First-principles data

compound, functional, valence offset (film less substrate) [eV], conduction offset (film less substrate) [eV]
AlP(110) (F-43m)/ZnSnO3(11-20) (R3c), r2SCAN+rVV10 with HSE06 band edges, 1.64, 0.756